r2SCAN predicts that a free-standing 2.94 nm thick (110) film of MoSi2 (space group I4/mmm) (13 atomic layers, with 5.6 F atoms/nm² adsorbed in an ordered layer on the top face, 300 K, current along [1-1-1], by projection on atomic spheres) has a share of the ballistic conductance carried by surface states (over 75% of their weight within 5 Å of the surface) of 47 %.